r2SCAN+rVV10 run on α-cristobalite SiO2(101) with 4.9 single silanols per nm², band of the rock of CH3 bonded to Si (mixed with the antisymmetric Si-C stretch of CH3 bonded to Si; the 2nd highest in wavenumber of 3 such; 2 modes per cell) at the reacting site before the step O-SiMe3* + SiCl4 → O-SiCl3* + SiMe3Cl (earlier: SiMe3(NMe2) binds at O-H and loses NMe2 as HNMe2), 1.6 nm² cell finished: participation of the named motion in the band = 58 %
r2SCAN+rVV10 run on β-Si3N4(0001) with 6.0 NH2 and 6.0 NH per nm², band of the Hf-N stretch of NH2 bonded to Hf (mixed with the motion of the slab's own bonds; the higher in wavenumber of 2 such; one mode per cell) at the reacting site before the step N-HfCl(NH2)2* + NH3 → N-Hf(NH2)3* + HCl (earlier: HfCl4 binds at N-H and loses Cl as HCl, then NH3 replaces the grafted group's Cl with NH2, releasing HCl (twice)), 1.5 nm² cell (remark: less sure, as it couples to atoms that were held) finished: participation of the named motion in the band = 52 %